GGA-PBEsol run on As3PNb4O16 [P1, No. 1] finished: mean separation ⟨d⟩ between phosphorus and its 3 closest neighbors = 1.681 Å
r²SCAN run on ordered NaMgSb0.75P0.25 [Cm, No. 8] finished: mean separation ⟨d⟩ between phosphorus and its 3 closest neighbors = 2.588 Å, mean separation ⟨d⟩ between antimony and its 3 closest neighbors = 2.752 Å